Calculated properties

At the r²SCAN+rVV10//rev-vdW-DF2 level, the reaction CH3CC(O)CHC* → CH3C* + CCHCO* on Ru(0001) (remark: not checked against measurements) shows a ΔE of reaction with adsorbates at infinite separation of -0.89 eV.
According to rev-vdW-DF2, the reaction acac* → CH3C(CH)O* + CH3CO* on Ir(211) (acac: acetylacetonate) (remark: not checked against measurements) has a ΔE of reaction with adsorbates at infinite separation of -0.55 eV.
According to RPBE//rev-vdW-DF2, CHC(C)O* + O* → CC(C)O* + OH* on Mo(321) (remark: not checked against measurements) has a ΔE of reaction with adsorbates at infinite separation of 0.65 eV.
At the optB88-vdW//rev-vdW-DF2 level, the dissociation of adsorbed SiBr2N(CH3)2 into adsorbed N(CH3)2 and SiBr2 on Si-terminated C49 TiSi2(021) (lattice parameters a < c < b) (remark: not checked against measurements) shows a ΔE of reaction with adsorbates at infinite separation of -0.33 eV.
At the rev-vdW-DF2//r²SCAN+rVV10 level, the reaction [C4H7O2]* + HfCl4 → Cl* + [C4H7O2]HfCl3 at a full inhibitor layer of butanoic acid (bound by nPrCOOH + OH* → C4H7O2* + H2O; 3.4 per nm²), less one molecule per cell, on a-SiO2 with a surface OH coverage of 4.1 per nm² (surface cell area 1.45 nm²) (remark: not checked against measurements; one patch of a glass that a learned potential made; the slab has a lower form) shows a reaction energy from the separated reactants to the adsorbed products of -0.20 eV.
According to r²SCAN+rVV10//rev-vdW-DF2, CCCHCHO* → CCCHCO* + H* on Cu(111) (remark: not checked against measurements) has a ΔE of reaction with adsorbates at infinite separation of 0.72 eV.
According to rev-vdW-DF2, Rh(CH2CHCH2)(CO)2* → Rh(CH2CHCH)(CO)2* + H* on Rh(111) (remark: this method puts whole depositions too far uphill) has a ΔE of reaction with adsorbates at infinite separation of -0.18 eV.
At the RPBE//r²SCAN+rVV10 level, the reaction BCl3(g) → BCl2* + Cl* (dissociative adsorption) at neighbouring atoms of two dimers in one row (bare Si and bare Si) on otherwise H-covered Si(001) with a (2×1) reconstruction (2.36 nm² supercell) (remark: not checked against measurements) shows a reaction energy with the separated reactants as the zero of energy, to the product of -1.86 eV.
According to HSE06-D3(BJ)//r²SCAN+rVV10, the etch step *Al + *OH + HBr(g) → *Al-Br + H2O(g) (HBr turning OH into H2O) on amorphous Al2O3 surface with 7.2 OH nm⁻² (1.11 nm² supercell) (remark: not checked against measurements; one patch of a glass that a learned potential made; other bonds change too; the surface is metastable, as it has a lower form) has a reaction energy ΔE = E(separated products) − E(separated reactants) of -0.41 eV and a reaction energy to the adsorbed products, referenced to the separated reactants, excluding desorption of -0.85 eV.
According to RPBE//rev-vdW-DF2, Ir(CO)3* decomposition to Ir(CO)2* + CO* on an Si-terminated IrSi(011) slab with axes labelled so that b < a < c (remark: this method puts whole depositions too far uphill) has a ΔE of reaction with adsorbates at infinite separation of -0.53 eV.
At the r²SCAN+rVV10 level, the reaction [S]* + Hf(NO3)4 → NO3* + [S]Hf(NO3)3* at a full inhibitor layer of butanethiol (bound by BuSH → C4H9* + S* + ½ H2; 2.7 per nm²), less one molecule per cell, on bare W(110) (1.48 nm² cell) (remark: not checked against measurements; other bonds change too) shows a reaction energy from the separated reactants to the adsorbed products of -11.77 eV and a net reaction energy with reactants and products at infinite separation of -3.84 eV.
At the rev-vdW-DF2//r²SCAN+rVV10 level, the reaction Hf(NMe2)3* → Hf(NMe2)2* + NMe2* (further dissociation; following Hf(NMe2)4 → Hf(NMe2)3* + NMe2*; the grafted Hf is bonded to one N of the surface) on TiN(100) clean surface (1.16 nm² supercell) (remark: not checked against measurements; its electronic state is in doubt; other bonds change too) shows an energy of reaction of 0.79 eV.
At the HSE06-D3(BJ)//r²SCAN+rVV10 level, the reaction O-H* + MoO2Br2 → O-MoOBr2(OH)* on amorphous TiO2 with 4.1 OH per nm² (1.46 nm² cell) (remark: not checked against measurements; one patch of a glass that a learned potential made) shows a reaction energy from the separated reactants to the adsorbed products of -1.34 eV.
At the RPBE//rev-vdW-DF2 level, the decomposition OSiO* → SiO* + O* over Si-terminated PtSi(011), indexed with b < a < c (remark: not checked against measurements; the surface itself rearranges) shows a ΔE of reaction with adsorbates at infinite separation of 1.48 eV.
At the RPBE//rev-vdW-DF2 level, the surface reaction BN_ad → B_ad + N_ad on the mixed Ru–Si termination of RuSi(110) (structure type CsCl) (remark: not checked against measurements; the surface itself rearranges) shows a ΔE of reaction with adsorbates at infinite separation of 1.05 eV.
At the r²SCAN+rVV10 level, the etch step (*N)2SiF2 + HF(g) + MeOH(g) → (*N)SiF3 + *NH + CH3OH(g) (HF breaking the Si-N back bond, with MeOH as the proton's relay; once the site has reacted with 1 HF; the site also has a dative bond to *NH2) on β-Si3N4(0001) with 6.0 × 10¹⁴ NH2/cm² and 6.0 × 10¹⁴ NH/cm² (cell area 1.50 nm²) (remark: not checked against measurements) shows a reaction energy ΔE_r (free reactants → free products) of -0.72 eV and an E(adsorbed products) − E(separated reactants) of -1.27 eV.
According to rev-vdW-DF2//r²SCAN+rVV10, the reaction Ga(CH3)2* + H* → GaCH3* + CH4(g) (elimination from an adsorbed fragment; the group's CH3 leaves with the other site's H) at neighbouring atoms of two dimers in one row (Ge-Ga(CH3)2 and Ge-H) on otherwise H-covered Ge(001) with a (2×1) reconstruction (2.56 nm² supercell) (remark: not checked against measurements) has an E_rxn to fully separated products of -0.05 eV, a reaction energy with products still adsorbed of -0.04 eV and a desorption energy of the gaseous product of -0.01 eV.
At the optB88-vdW//rev-vdW-DF2 level, the dissociation of adsorbed NH2 into adsorbed NH and H on Ni/Si-terminated NiSi(010) (b < a < c setting) (remark: not checked against measurements) shows a ΔE of reaction with adsorbates at infinite separation of -0.33 eV.
According to r²SCAN+rVV10//rev-vdW-DF2, CHCHC* → CHC* + CH* on Al/Sc-terminated Al3Sc(111) (remark: not checked against measurements) has a ΔE of reaction with adsorbates at infinite separation of 0.40 eV.
According to optB88-vdW//rev-vdW-DF2, Al(CH3)F* dissociation to Al(CH3)* + F* on the RhAl(110) surface exposing both Al and Rh (remark: this method puts whole depositions too far uphill) has a ΔE of reaction with adsorbates at infinite separation of 0.69 eV.
At the r²SCAN+rVV10//rev-vdW-DF2 level, CH2CH* → CH2* + CH* on Si-terminated Mo3Si(110) (remark: not checked against measurements) shows a ΔE of reaction with adsorbates at infinite separation of 0.43 eV.
According to optB88-vdW//rev-vdW-DF2, the reaction C2H6* → 2 CH3* on Ni-terminated δ-Ni2Si(100) (axes b < a < c) (remark: not checked against measurements) has a ΔE of reaction with adsorbates at infinite separation of 0.30 eV.
According to RPBE//rev-vdW-DF2, bond scission in SiBrCH3* yielding SiCH3* + Br* on hexagonal MoSi2(10-11) terminated by Si atoms (remark: not checked against measurements; the surface itself rearranges) has a ΔE of reaction with adsorbates at infinite separation of -0.46 eV.
At the rev-vdW-DF2 level, the reaction Al(N(CH3)2)2(CH3)* → Al(N(CH3)2)(CH3)* + N(CH3)2* on Al-terminated Al3Ti(110) (remark: this method puts whole depositions too far uphill) shows a ΔE of reaction with adsorbates at infinite separation of -0.02 eV.
At the r²SCAN+rVV10//rev-vdW-DF2 level, the reaction Ta(N(CH3)2)5(NH2)* → Ta(N(CH3)2)4(NH2)* + N(CH3)2* on N-terminated ε-TaN(10-11) (remark: this method puts whole depositions too far uphill) shows a ΔE of reaction with adsorbates at infinite separation of -2.56 eV.